First-principles data

KSc6Zr2N9 (P-3m1), species: Fe Ti
functional: r²SCAN
energy given off on taking up solid Fe: 0 eV per Fe atom
mass that the first step takes up as Fe: 0.0 %
energy given off on taking up solid Ti: 3.13 eV per Ti atom
mass that the first step takes up as Ti: 7.0 %